Simulation summary

With r2SCAN, we obtain for ordered Hf0.5Ti0.5O2 (P2_12_12) a lattice thermal conductivity along a at 300 K by the Boltzmann equation in r2SCAN of 5.02 W/(m K), a lattice thermal conductivity along b at 300 K by the Boltzmann equation in r2SCAN of 6.32 W/(m K), a lattice thermal conductivity along c at 300 K by the Boltzmann equation in r2SCAN of 3.41 W/(m K), a free path beyond which half of the heat is carried at 300 K by the Boltzmann equation in r2SCAN of 33.3 nm, a mean lattice thermal conductivity with one isotope of each element at 300 K by the Boltzmann equation in r2SCAN of 4.93 W/(m K) and a share of the heat-carrying phonons' scattering that is by four-phonon collisions at 300 K by the Boltzmann equation in r2SCAN of 8.0 %.